First-principles data

- TaZrPt2Te8 (space group No. 10): PBEsol E_form -0.35 eV atom⁻¹